First-principles data

At the DFT (LDA) level, Ti4Co7Ge6 in Im-3m shows a density of states within about 0.4 eV of the Fermi level of 0.679 states/eV per atom.